Simulation summary

quartz (SiO2) (space group P3221, trigonal), N_{O}–N_{O} complex, charge -1, spin 1/2, about C1 symmetry, nucleus: Si with 1 N at 1.63 Å and 3 O at 1.64 to 1.65 Å, 3.56 Å from the atom with the most spin; PBEsol on HSE06 geometries (remark: HSE06, which gave the structure, may spread the hole too far); net spin on the atom (in its Voronoi cell): 0.013 electrons
clean GaN(10-10), reaction Mg(C5H5)2(g) → MgC5H5* + C5H5* (dissociative adsorption; MgC5H5 goes to the N atom and C5H5 to the Ga atom) at two top atoms that surface each other across a trough (bare Ga and bare N), 1.32 nm² cell; r²SCAN+rVV10; zero-point correction to the reaction energy (from the separated reactants to the product): -0.01 eV
a-InGaZnO (In:Ga:Zn = 1:3:2), mean spectrum of 8 random O atoms, no defects, quench #1, broadening = 1 eV, energy calibrated to expt. ZnO peak; LAK with a full core hole on r²SCAN geometries (remark: not checked against measurements; a learned potential made the glass); peak cross-section of the O K-edge absorption (1st of 2 peaks): 1.03 Mb; peak cross-section of the O K-edge absorption (2nd of 2 peaks): 0.60 Mb
a-InGaZnO (In:Ga:Zn = 5:1:3), Zn atom (bonded to 4 O; 2.29 Å from the defect) at interstitial H (charge +1; as a hydroxyl; nearest metals Zn at 2.3 Å, In at 2.6 Å, In at 2.7 Å, In at 2.7 Å and Zn at 3.0 Å); DFT-r2SCAN (remark: not checked against measurements; a learned potential made the glass; without the cell's charged background, about 0.2 eV higher per unit of positive charge; with the core hole its sign may differ); initial-state Zn 1s binding-energy shift (relative to its element's mean in the defect-free film): 0.33 eV; initial-state Zn 1s binding-energy shift (relative to the same atom without the defect): 0.33 eV
S at the asymmetric 82° grain boundary (-1 3 -2)/(-1 0 1) in C54 TiSi2, lowest arrangement found, 4.97 solute atoms per nm², with a the shortest axis and c the longest; DFT-r2SCAN (remark: not checked against measurements; the solute changed the boundary's structure; a lower structure may exist); segregation energy from its most stable site in bulk TiSi2 (negative if bound) (mean per solute atom): -3.06 eV
beta-Si3N4 (space group P63/m, hexagonal), O_{i} center, total spin moment of 0 μB in the 0 charge state and 1 μB in the -1 charge state; DFT-HSE06 (remark: a lower electronic state was found; one charge is never the lowest (negative U); from an extrapolated curve; such barriers missed their lab check, and real ones can be far lower); classical capture barrier from the configuration-coordinate curves (electron capture at charge 0): 0.04 eV; Marcus capture barrier (electron capture at charge 0): 0.00 eV; Marcus capture barrier (hole capture at charge -1): 0.05 eV
amorphous HfO2 film on amorphous In2O3, In atom (bonded to 5 O at 2.05 to 2.26 Å; 2.8 Å from the defect's centre; 2.4 Å into the amorphous In2O3 from the interface) at an O vacancy with added NH (charge +4; 1.3 Å into the amorphous In2O3 from the interface) in a stack; r²SCAN ΔSCF on HSE06 geometries (remark: atoms' shifts narrowly missed their lab check; one small model of the interface; includes a wider rearrangement of the stack; atoms move off their sites; the passivant doesn't stay bonded at the defect); core-level In 3d binding-energy shift (relative to the mean line inside the amorphous In2O3 without the defect): 0.45 eV
orthorhombic Al3Ni intermetallic (space group Pnma, orthorhombic), Al–vacancy pair on the Ni sublattice; RPBE (remark: the same calculation in r2SCAN missed its lab check on diffusion in compounds; a lower path may exist); migration barrier (along a): 2.56 eV; activation energy of diffusion, formation plus migration (along a, stoichiometric crystal at 300 °C): 4.92 eV; migration barrier (along b): 2.03 eV; activation energy of diffusion, formation plus migration (along b, stoichiometric crystal at 300 °C): 4.39 eV; migration barrier (along c): 2.56 eV; activation energy of diffusion, formation plus migration (along c, stoichiometric crystal at 300 °C): 4.92 eV